formula  system  functional  result
antiferrodistortive SrTiO3  Al–F complex (AlTi–FO), charge 0, on the O site with 2 Ti at 1.96 Å and 4 Sr at 2.76 Å  r²SCAN  q_Bader(O) averaged over 4 atoms 2.1 Å from the defect center -1.42 e; net Bader charge of one oxygen atom located 2.8 Å from the centre of the defect -1.43 e; q_Bader(Sr) averaged over 4 atoms 3.0 Å from the defect center 1.63 e; net Bader charge of one titanium atom located 3.2 Å from the centre of the defect 2.26 e; q_Bader(O) averaged over 3 atoms 3.5 Å from the defect center -1.31 e; net Bader charge of one oxygen atom located 3.6 Å from the centre of the defect -1.31 e
bare MgO(100) modified by 2:1 Cl-for-O replacement (5.7/nm²)  recoil ejection of Mg from the surface, outward normal impulse on the magnesium atom, bound to the surface via 6 chlorine neighbors and recessed 1.42 Å from the highest atom, recoil energy 11.52 eV, one trajectory in a 1.41 nm² cell at 0 K  r2SCAN molecular dynamics  m(Mg) within the atomic spheres at t = 125.96 fs 0.13 μB